| Compound | Space group | Method | Result |
|---|---|---|---|
| Mg2Rh3Sb | Cmmm | DFT-r2SCAN | states at the Fermi level per eV per atom of its element (Rh 4d) 0.56; states at the Fermi level per eV per atom of its element (Sb 5s) 0.029; states at the Fermi level per eV per atom of its element (Sb 5p) 0.35 |
| Ga2ScGe | P4/mmm, no. 123 | DFT-r2SCAN | states at the Fermi level per eV per atom of its element (Sc 3d) 0.46; states at the Fermi level per eV per atom of its element (Ga 4s) 0.072; states at the Fermi level per eV per atom of its element (Ga 4p) 0.24; states at the Fermi level per eV per atom of its element (Ge 4s) 0.073; states at the Fermi level per eV per atom of its element (Ge 4p) 0.21 |
| Cr5Se8 | P-3m1, no. 164 | DFT-r2SCAN | states at the Fermi level per eV per atom of its element (Cr 3d) 0.19; states at the Fermi level per eV per atom of its element (Se 4p) 0.33 |
| Co5Fe4 | I4/mmm, no. 139 | DFT-r2SCAN | states at the Fermi level per eV per atom of its element (Fe 3d) 0.40; states at the Fermi level per eV per atom of its element (Co 3d) 0.59 |
| MgAg2Au3 | Cmmm | DFT-r2SCAN | states at the Fermi level per eV per atom of its element (Ag 4d) 0.042; states at the Fermi level per eV per atom of its element (Au 5d) 0.070 |
| FeNiY2O6 | P2_1/c, no. 14 | r2SCAN+U | states at the Fermi level per eV per atom of its element (Y 4d) 0.013; states at the Fermi level per eV per atom of its element (Ni 3d) 0.18; states at the Fermi level per eV per atom of its element (Fe 3d) 0.15; states at the Fermi level per eV per atom of its element (O 2p) 0.14 |
| BiNiMg14 | P-6m2, no. 187 | DFT-r2SCAN | states at the Fermi level per eV per atom of its element (Ni 3d) 0.56; states at the Fermi level per eV per atom of its element (Bi 6s) 0.017; states at the Fermi level per eV per atom of its element (Bi 6p) 0.42 |
| SrBi(CO3)2 | C2/c | DFT-r2SCAN | states at the Fermi level per eV per atom of its element (Sr 4d) 0.001; states at the Fermi level per eV per atom of its element (Bi 6s) 0.010; states at the Fermi level per eV per atom of its element (Bi 6p) 0.18; states at the Fermi level per eV per atom of its element (C 2p) 0.002; states at the Fermi level per eV per atom of its element (O 2p) 0.004 |
| AgMgSc2 | P4/mmm, no. 123 | DFT-r2SCAN | states at the Fermi level per eV per atom of its element (Sc 3d) 1.22; states at the Fermi level per eV per atom of its element (Ag 4d) 0.069 |
| Cu2MnV3(PO4)6 | P1 | r2SCAN+U | states at the Fermi level per eV per atom of its element (Cu 3d) 2.79; states at the Fermi level per eV per atom of its element (Mn 3d) 0.068; states at the Fermi level per eV per atom of its element (V 3d) 0.53; states at the Fermi level per eV per atom of its element (P 3p) 0.015; states at the Fermi level per eV per atom of its element (O 2p) 0.060 |
| Sn3Sc5As | P6_3/mcm, no. 193 | DFT-r2SCAN | states at the Fermi level per eV per atom of its element (Sc 3d) 0.46; states at the Fermi level per eV per atom of its element (Sn 5s) 0.005; states at the Fermi level per eV per atom of its element (Sn 5p) 0.10; states at the Fermi level per eV per atom of its element (As 4s) 0.007; states at the Fermi level per eV per atom of its element (As 4p) 0.13 |
| RaMn2Cm2O7 | I4/mmm | r2SCAN+U | states at the Fermi level per eV per atom of its element (Ra 6d) 0.003; states at the Fermi level per eV per atom of its element (Mn 3d) 0.22; states at the Fermi level per eV per atom of its element (Cm 6d) 0.006; states at the Fermi level per eV per atom of its element (Cm 5f) 0.006; states at the Fermi level per eV per atom of its element (O 2p) 0.058 |